When an O atom (bonded to 2 In and 2 Zn at 1.99 to 2.29 Å) in amorphous In-Ga-Zn oxide (In:Ga:Zn = 5:1:3) (defect-free, quenched sample 3) is calculated with LAK on r2SCAN geometries (remark: such values missed their lab check; a learned potential made the glass), the C_Q(¹⁷O) is 2.25 MHz.
When an O atom (bonded to 1 In and 3 Zn; 3.08 Å from the defect) at an O vacancy (charge 0; the missing O was bonded to 1 In, 1 Ga and 1 Zn; nearest metals Ga at 1.4 Å, Zn at 1.8 Å, In at 2.2 Å, Zn at 3.0 Å and In at 3.5 Å) in low-density amorphous structure of InGaZnO4 at 5.24 grams per cubic centimetre is calculated with LAK on r2SCAN geometries (remark: such values missed their lab check; a learned potential made the glass), the C_Q(¹⁷O) is 2.17 MHz.
We ran LAK on r2SCAN geometries on an O atom (bonded to 3 In and 1 Ga; 3.06 Å from the defect) at interstitial H (charge -1; as H on metal; nearest metals In at 1.7 Å, In at 2.1 Å, Zn at 2.5 Å, In at 3.2 Å and In at 3.4 Å) in In-Ga-Zn oxide (amorphous, 2:1:1 metal atomic ratio) (remark: such values missed their lab check; a learned potential made the glass; usually not the lowest form at this charge; includes a lasting rearrangement of the glass) and found that its C_Q(¹⁷O) is 3.00 MHz.
When an O atom (bonded to 4 In at 2.16 to 2.28 Å) in amorphous-phase In2O3 (defect-free, quenched sample 2) is calculated with r2SCAN with semicore states (remark: such values missed their lab check; a learned potential made the glass), the C_Q(¹⁷O) is -2.84 MHz.
When an O atom (bonded to 1 In and 2 Ga at 1.81 to 2.31 Å) in amorphous In-Ga-Zn oxide (In:Ga:Zn = 1:3:2) (defect-free, quenched sample 4) is calculated with HSE06 on r2SCAN geometries (remark: such values missed their lab check; a learned potential made the glass; the sign means little, as η is near 1), the C_Q(¹⁷O) is -5.25 MHz.
We ran HSE06 on r2SCAN geometries on an O atom (bonded to 1 In and 3 Zn; 3.69 Å from the defect) at interstitial H (charge -1; as a hydroxyl; nearest metals Zn at 2.4 Å, In at 2.5 Å, Zn at 2.7 Å, Zn at 2.7 Å and In at 2.9 Å) in amorphous In-Ga-Zn oxide (In:Ga:Zn = 2:1:2) (remark: such values missed their lab check; a learned potential made the glass; metals trap two of the electrons, and in HSE06 such forms are almost never as stable as charge +1; includes a lasting rearrangement of the glass) and found that its C_Q(¹⁷O) is -2.47 MHz.
When an O atom (bonded to 3 In at 2.07 to 2.13 Å) in amorphous In-Ga-Zn oxide (In:Ga:Zn = 1:1:2) (defect-free, quenched sample 2) is calculated with LAK on r2SCAN geometries (remark: such values missed their lab check; a learned potential made the glass), the C_Q(¹⁷O) is 2.39 MHz.
When an O atom (bonded to 2 In and 1 Zn at 1.99 to 2.18 Å) in amorphous ternary oxide containing indium and zinc in a mole ratio of 2 to 1 (defect-free, quenched sample 1) is calculated with HSE06 on r2SCAN geometries (remark: such values missed their lab check; a learned potential made the glass), the C_Q(¹⁷O) is -3.68 MHz.
When an O atom (bonded to 3 Ga; to 2 Ga without the defect; 2.49 Å from the defect) at interstitial H (charge -1; as H on metal; nearest metals Ga at 1.6 Å, Ga at 2.3 Å, Ga at 2.6 Å, Ga at 2.7 Å and Ga at 3.1 Å) in amorphous-phase Ga2O3 is calculated with r²SCAN (remark: such values missed their lab check; a learned potential made the glass; usually not the lowest form at this charge; includes a lasting rearrangement of the glass; the sign means little, as η is near 1), the C_Q(¹⁷O) is 5.27 MHz and the EFG asymmetry parameter η is 0.98.
When an O atom (bonded to 4 In; 3.74 Å from the defect) at interstitial H (charge +1; as a hydroxyl; nearest metals In at 2.6 Å, In at 2.6 Å, In at 2.7 Å, In at 2.8 Å and Zn at 3.5 Å) in In-Ga-Zn oxide (amorphous, 5:1:6 metal atomic ratio) is calculated with LAK on r2SCAN geometries (remark: such values missed their lab check; a learned potential made the glass; includes a lasting rearrangement of the glass), the C_Q(¹⁷O) is 2.04 MHz.
We ran r²SCAN on an O atom (bonded to 2 Ga and 1 Zn; 3.52 Å from the defect) at interstitial H (charge +1; as a hydroxyl; nearest metals In at 2.7 Å, In at 2.8 Å, In at 2.9 Å, In at 3.0 Å and In at 3.1 Å) in In-Ga-Zn oxide (amorphous, 4:1:1 metal atomic ratio) (remark: such values missed their lab check; a learned potential made the glass; includes a lasting rearrangement of the glass) and found that its C_Q(¹⁷O) is 5.37 MHz and its EFG asymmetry parameter η is 0.28.
We ran LAK on r2SCAN geometries on an O atom (bonded to 3 Ga; to 2 Ga without the defect; 3.59 Å from the defect) at an O vacancy holding one H (charge -1; as H on metal; the missing O was bonded to 3 Ga; nearest metals Ga at 1.6 Å, Ga at 1.8 Å, Ga at 2.1 Å, Ga at 3.4 Å and Ga at 3.4 Å) in amorphous ternary oxide containing gallium and zinc in a mole ratio of 5 to 1 (remark: such values missed their lab check; a learned potential made the glass; metals trap two of the electrons, and in HSE06 such forms are almost never as stable as charge +1) and found that its C_Q(¹⁷O) is 4.87 MHz.
We ran LAK on r2SCAN geometries on an O atom (bonded to 2 In and 2 Zn; 3.98 Å from the defect) at an O vacancy holding one H (charge +1; as H on metal; the missing O was bonded to 3 In and 1 Zn; nearest metals Zn at 1.9 Å, In at 2.2 Å, In at 2.6 Å, In at 2.7 Å and Zn at 2.7 Å) in amorphous ternary oxide containing indium and zinc in a mole ratio of 1 to 1 (remark: such values missed their lab check; a learned potential made the glass) and found that its C_Q(¹⁷O) is 2.72 MHz.
When an O atom (bonded to 2 Ga and 1 Zn; 2.56 Å from the defect) at an O vacancy (charge +2; the missing O was bonded to 1 In, 1 Ga and 2 Zn; nearest metals Ga at 1.9 Å, In at 2.4 Å, Zn at 2.4 Å, Zn at 2.9 Å and Zn at 3.0 Å) in In-Ga-Zn oxide (amorphous, 3:1:2 metal atomic ratio) is calculated with LAK on r2SCAN geometries (remark: such values missed their lab check; a learned potential made the glass; includes a lasting rearrangement of the glass), the C_Q(¹⁷O) is 3.03 MHz.
We ran HSE06 on r2SCAN geometries on an O atom (bonded to 2 In and 1 Ga; 3.39 Å from the defect) at interstitial H (charge +1; as a hydroxyl; nearest metals In at 2.5 Å, In at 2.7 Å, In at 2.7 Å, In at 2.9 Å and In at 3.0 Å) in amorphous In-Ga oxide (In:Ga = 3:1) (remark: such values missed their lab check; a learned potential made the glass; includes a lasting rearrangement of the glass) and found that its C_Q(¹⁷O) is 5.74 MHz.
When an O atom (bonded to 2 In and 1 Ga at 1.88 to 2.20 Å) in amorphous ternary oxide containing indium and gallium in a mole ratio of 1 to 5 (defect-free, quenched sample 2) is calculated with LAK on r2SCAN geometries (remark: such values missed their lab check; a learned potential made the glass), the C_Q(¹⁷O) is 5.10 MHz.
When an O atom (bonded to 3 Ga; 3.71 Å from the defect) at interstitial H (charge -1; as a hydroxyl; nearest metals Ga at 2.4 Å, Zn at 2.5 Å, Zn at 2.5 Å, In at 2.6 Å and Ga at 2.8 Å) in In-Ga-Zn oxide (amorphous, 1:2:1 metal atomic ratio) is calculated with LAK on r2SCAN geometries (remark: such values missed their lab check; a learned potential made the glass; metals trap two of the electrons, and in HSE06 such forms are almost never as stable as charge +1), the C_Q(¹⁷O) is 4.85 MHz.
When an O atom (bonded to 3 Ga; 2.96 Å from the defect) at interstitial H (charge -1; as a hydroxyl; nearest metals Ga at 2.5 Å, Ga at 2.5 Å, Zn at 2.6 Å, Zn at 2.7 Å and Ga at 3.1 Å) in amorphous ternary oxide containing gallium and zinc in a mole ratio of 2 to 1 is calculated with HSE06 on r2SCAN geometries (remark: such values missed their lab check; a learned potential made the glass; metals trap two of the electrons, and in HSE06 such forms are almost never as stable as charge +1; includes a lasting rearrangement of the glass), the C_Q(¹⁷O) is 6.67 MHz.
We ran LAK on r2SCAN geometries on an O atom (bonded to 1 In and 2 Ga; 2.94 Å from the defect) at interstitial H (charge -1; as H on metal; nearest metals Zn at 1.7 Å, In at 2.0 Å, Zn at 2.4 Å, Ga at 3.2 Å and In at 3.2 Å) in In-Ga-Zn oxide (amorphous, 4:2:3 metal atomic ratio) (remark: such values missed their lab check; a learned potential made the glass; usually not the lowest form at this charge) and found that its C_Q(¹⁷O) is 5.63 MHz.
We ran r2SCAN with semicore states on an O atom (bonded to 3 In at 2.08 to 2.14 Å) in In-Ga-Zn oxide (amorphous, 2:2:1 metal atomic ratio) (defect-free, quenched sample 5) (remark: such values missed their lab check; a learned potential made the glass) and found that its C_Q(¹⁷O) is 6.14 MHz.